DFT results

According to MACE-MPA-0 (machine-learned potential), LiGaPb2O6 (P-31m, No. 162) has a lowest zone-center optical phonon frequency (negative if imaginary) of 38.75 1/cm. According to PBEsol, the (001) surface of GaVO4 (C2/m) (6.2 Å film) has a theoretical band gap of 2.38 eV. According to PBEsol, S_O (next to 6 Sr) in Sr3CaO4 (Pm-3m, No. 221) (substituted fraction x = 1/16) has a substitution energy of 3.03 eV. According to HSEsol, Hf2Zr16Zn3N3 (P-1, No. 2) (dopants on mutually distant sites) has a density of states within about 0.4 eV of the Fermi energy of 0.604 states/eV per atom.